crystal & symmetry & system & functional & remark & result \\
\hline
tetragonal Hf$_3$MoRu$_2$ & P4/mmm & - & HSE & - & elastic stiffness constant C$_{44}$ 78.14 GPa; Poisson's ratio ν$_H$ in the Hill approximation 0.308; polycrystalline longitudinal elastic wave velocity v$_l$ 4.817 km s⁻¹; v$_t$ (polycrystal) 2.538 km s⁻¹; θ$_D$ from elastic constants 327.0 K \\
orthorhombic Hf$_3$TiCN$_3$ & Pmm2 & constrained to the Hf$_3$ZrCN$_3$ lattice & HSE & - & calculated E$_{gap}$ 0.00 eV \\
orthorhombic LaSbS$_2$F$_2$ & Pmn2$_1$ & +2.25% (001) biaxial strain, out-of-plane dimension fixed & r²SCAN & - & calculated E$_{gap}$ 1.96 eV \\
NiPdZn2As2 & P-4m2 & - & BEEF-vdW & - & formation energy from the elements -0.23 eV per atom \\
MgHg3ZnTe5 & R3m & -1.2% uniaxial strain along [11-20] & HISS & - & calculated minimum direct band gap 0.827 eV; E$_{strain}$ 0.752 meV/atom; σ (uniaxial, tension positive) -0.602 GPa \\
monoclinic KNa$_2$POS$_3$ & Cm & biaxial ε$_∥$ = +4.5%, (001) plane & r²SCAN & - & lowest Γ-point phonon frequency excluding acoustic modes (imaginary reported as negative) 67.40 cm^-1; ⟨ε$_∞$⟩ 3.217; isotropically averaged refractive index n(λ → ∞) 1.794 \\
orthorhombic TiNbRu$_3$Al & Amm2 & - & GGA-PBEsol & - & mean atomic volume 14.3 Å³ per atom \\
trigonal HfSSe & P3m1 & +2% (0001) biaxial strain, out-of-plane dimension fixed & HSE12s & - & calculated E$_{gap}$ 1.35 eV \\
rhombohedral boron nitride & - & biaxial ε$_∥$ = +1.5%, (0001) plane & r²SCAN+rVV10 & - & strain perpendicular to the (0001) plane 0.088 % \\
trigonal Y$_3$PBi$_2$ & P$\bar{3}$m1 & - & HSE & - & B$_0$ 68 GPa \\
rhombohedral Cd$_2$Zn$_2$Se$_3$Te & R3m & - & mTASK & - & calculated minimum direct band gap 1.895 eV \\
Li2TaNbO6 & Amm2 & +0.5% biaxial strain in the (001) plane & AM05 & - & calculated minimum direct band gap 3.301 eV \\
tetragonal SrCa$_3$Ni$_4$C$_4$ & I$\bar{4}$2m & - & PET-OMat-S (machine-learned potential) & - & Voigt–Reuss–Hill shear modulus 23.56 GPa; polycrystalline Young's modulus (Hill) 65.09 GPa; maximum phonon frequency at Γ (simulation cell) 804.6 cm^-1; energy of mixing ΔE$_{mix}$ (reference states: CaNiC and SrNiC, both in space group P42/mmc) 6.444 meV/atom; Poisson's ratio ν$_H$ in the Hill approximation 0.382 \\
orthorhombic K$_2$AgLiTeSe & I2$_1$2$_1$2$_1$ & - & AM05 & doubtful: it includes the strain energy of another functional's geometry & formation energy from the elements -0.86 eV per atom \\
IrBiS & P213 & - & DD-PBE0+SOC & - & calculated E$_{gap}$ 0.79 eV \\
orthorhombic Ca$_3$YLu$_2$Ir$_6$ & Cmmm & - & GGA-PBEsol & without LO-TO splitting & highest optical phonon frequency at Γ 259 cm^-1 \\
tetragonal BaAu$_2$Sn$_2$ & I4/mmm & - & SOGGA & - & formation energy from the elements -0.61 eV per atom \\
cubic YAu$_2$Al & Fm$\bar{3}$m & - & r²SCAN+rVV10 & doubtful & average band velocity magnitude at E$_F$ 8.288 10⁵ m/s \\
tetragonal PdAg$_3$ & I4/mmm & - & vdW-DF3-opt2 & doubtful & average band velocity magnitude at E$_F$ 10.30 10⁵ m/s \\
orthorhombic K$_3$AgO$_2$ & Ibam & - & GGA-PBEsol & doubtful & hole effective mass (harmonic mean over directions) 5.005 m_e \\
Au2CdSnSe4 & I-42m & - & vdW-DF-cx & - & mean atomic volume 28.0 Å³ per atom \\
rhombohedral SnSiO$_3$ & R$\bar{3}$ & - & HSE & - & calculated minimum direct band gap 4.091 eV \\
triclinic CaWSeO$_3$ & P1 & - & optB88-vdW & doubtful & hole effective mass (harmonic mean over directions) 0.982 m_e \\
trigonal HfTa$_2$C$_3$ & P$\bar{3}$m1 & - & r²SCAN & - & formation energy from the elements -0.70 eV per atom \\
trigonal GeZr$_2$C$_3$ & P3m1 & - & GGA-PBEsol & without LO-TO splitting & highest optical phonon frequency at Γ 702 cm^-1 \\
trigonal Mg$_2$Cd$_4$Se$_5$Te & P3m1 & - & PET-OMat-S (machine-learned potential) & - & Voigt–Reuss–Hill shear modulus 15.12 GPa; polycrystalline Young's modulus (Hill) 40.58 GPa; elastic stiffness constant C$_{11}$ 65.15 GPa; elastic stiffness constant C$_{12}$ 35.35 GPa; elastic stiffness constant C$_{13}$ 28.76 GPa; elastic stiffness constant C$_{33}$ 69.73 GPa \\
cubic Cr$_3$Al & Pm$\bar{3}$n & constrained to the Cr$_3$Si lattice & SCAN & - & D(E) averaged from about 0.2 eV below to about 0.2 eV above E$_F$ 0.648 states/eV per atom; maximum local spin moment 0.000 Bohr magnetons \\
trigonal Co$_5$IrNi$_3$ & P31m & - & HSE & doubtful: the cell isn't fully relaxed & mean atomic volume 12.2 Å³ per atom \\
triclinic Ge$_4$S$_5$O$_3$ & P1 & - & r²SCAN & - & hole effective mass (harmonic mean over directions) 2.058 m_e; maximum phonon frequency at Γ (simulation cell) 834.7 cm^-1; energy of mixing ΔE$_{mix}$ (reference states: GeO$_2$ and GeS$_2$, both in space group P41212) 56.91 meV/atom \\
cubic In$_4$As$_3$Bi & P$\bar{4}$3m & - & PBEsol+D3 & - & mean atomic volume 30.2 Å³ per atom \\
Cd4Zn2SeS3Te2 & C2 & - & PET-OMAD-S+D3(BJ) (machine-learned potential) & - & Voigt–Reuss–Hill shear modulus 7.02 GPa; polycrystalline Young's modulus (Hill) 20.27 GPa; maximum phonon frequency at Γ (simulation cell) 302.5 cm^-1; energy of mixing ΔE$_{mix}$ (reference states: Cd$_2$ZnS$_2$Te and Cd$_2$ZnSe$_2$Te, both in space group I$\bar{4}$m2) 1.282 meV/atom; Poisson's ratio ν$_H$ in the Hill approximation 0.444; polycrystalline longitudinal elastic wave velocity v$_l$ 3.544 km s⁻¹ \\
tetragonal Sn$_4$CdTe$_5$ & I4 & constrained to the Sn$_4$GeTe$_5$ lattice & r²SCAN & - & D(E) averaged from about 0.2 eV below to about 0.2 eV above E$_F$ 0.105 states/eV per atom \\